compound, system, method, remark, isotropic hyperfine coupling constant of ¹⁷⁷Hf [MHz], ¹⁷⁷Hf anisotropic hyperfine parameter b (A∥ = a + 2b) [MHz]
monoclinic HfO₂, "Mg at the Hf position paired with Sc at the Hf position, charge 0, spin 1/2, about C1 symmetry, nucleus: Hf with 7 O at 2.03 to 2.30 Å, 2.3 Å from the atom with the most spin", r2SCAN on HSE06 geometries, the isotropic part lacks core polarization, -6.29, 0.66